First-principles data

Within RPBE//rev-vdW-DF2, Ru(10-11) with adsorbed CH3CH2CH2 (remark: the same calculation in rev-vdW-DF2 missed its lab check) is found to have a formation energy (against CH4(g) and H2(g)) of 2.30 eV.
Mo((CH3)3CN)2(CH3NCH2)(N(CH3)2) adsorbed on Mo(110) precovered with 4.6 CN per nm² (periodic surface cell of 1.75 square nanometres) was studied in r2SCAN+rVV10//rev-vdW-DF2 (remark: the same calculation in rev-vdW-DF2 missed its lab check on clean surfaces; the layer rearranges into a higher form than its reference, and a lower one may exist), where its formation energy (against Mo(s), CH4(g), NH3(g) and H2(g)) equals 9.43 eV and its change in adsorption energy from the clean surface (positive if weaker) equals 2.86 eV.
Within HSE06 (relaxed in HSE06), a single N-for-O substitution in an amorphous InGaZnO4 model obtained by cooling at 270 K ps⁻¹ (in place of an O atom that was bonded to Ga at 1.83 and 1.99 Å and In at 2.21 and 2.45 Å, Fermi level at the bottom of the conduction band, with 1/2 N2 and 1/2 O2 as references) (remark: a learned potential made the glass; not checked against measurements, and a related check on crystals missed; one site in one model; may include the glass's own relaxation) is found to have a formation energy (charge +1) of 5.84 eV, a formation energy (charge 0) of 4.82 eV and a formation energy (charge -1) of 3.64 eV.